Computed values

HfTaTe2Se2 [P2/m, No. 10]; rev-vdW-DF2; density of electronic states g(E) within roughly 0.4 eV on either side of the Fermi level 0.442 states/eV per atom
Ta2NbWCo2 [Fmm2, No. 42]; AM05; density of electronic states g(E) within roughly 0.4 eV on either side of the Fermi level 0.929 states/eV per atom
La3Pt9ZnB2 [P-3m1, No. 164]; GGA-PBEsol; density of electronic states g(E) within roughly 0.4 eV on either side of the Fermi level 0.237 states/eV per atom
HfZr5N6 [P-6m2, No. 187]; N12; density of electronic states g(E) within roughly 0.4 eV on either side of the Fermi level 0.262 states/eV per atom
Ti3SiO [Cmcm], As substituting for Si, 1 in 6; vdW-DF3-opt2; density of electronic states g(E) within roughly 0.4 eV on either side of the Fermi level 0.537 states/eV per atom
Pd5Au2Cu [I4/mmm]; HSE; density of electronic states g(E) within roughly 0.4 eV on either side of the Fermi level 0.567 states/eV per atom
Y3IrRhPtZn3 [P3, No. 143], Ag at the Rh position, 1 out of 6; GGA-PBEsol; density of electronic states g(E) within roughly 0.4 eV on either side of the Fermi level 0.558 states/eV per atom
Ti4Mo3Al9 [P4/mmm]; r2SCAN-L; density of electronic states g(E) within roughly 0.4 eV on either side of the Fermi level 0.642 states/eV per atom
Ta2Re4W [C2/m, No. 12]; HSE; density of electronic states g(E) within roughly 0.4 eV on either side of the Fermi level 0.500 states/eV per atom; E_mix (ref. Ta2W5 and Ta2Re5, both C2/m) -45.42 meV/atom
SrCa2LaIr [P4/mmm, No. 123], Sc at the Sr position, with 16.7% scandium; HSE; density of electronic states g(E) within roughly 0.4 eV on either side of the Fermi level 0.609 states/eV per atom
Au2Cu3InSn6 [Cm, No. 8], neutral Sn vacancy (next to 4 Au and 2 Cu), 36-atom supercell; HSE; density of electronic states g(E) within roughly 0.4 eV on either side of the Fermi level 0.303 states/eV per atom
ordered ScTe0.25Se0.75 [Pm-3m, No. 221]; LDA; density of electronic states g(E) within roughly 0.4 eV on either side of the Fermi level 0.715 states/eV per atom
YAg2Si2 [I4/mmm], neutral Si interstitial, 25-atom cell; optB88-vdW; density of electronic states g(E) within roughly 0.4 eV on either side of the Fermi level 0.250 states/eV per atom
RuAl5 [I4/mcm, No. 140], neutral native Al interstitial, 24-atom supercell; HSEsol; density of electronic states g(E) within roughly 0.4 eV on either side of the Fermi level 0.323 states/eV per atom
L12 NbRu3 [Pm-3m, No. 221], Al at the Nb position, 1 out of 8; r²SCAN; density of electronic states g(E) within roughly 0.4 eV on either side of the Fermi level 1.075 states/eV per atom
Hf4BiAsP2 [P-6m2], Ta substituting for Hf (3-fold site), 1 in 16; r2SCAN+SOC; density of electronic states g(E) within roughly 0.4 eV on either side of the Fermi level 0.239 states/eV per atom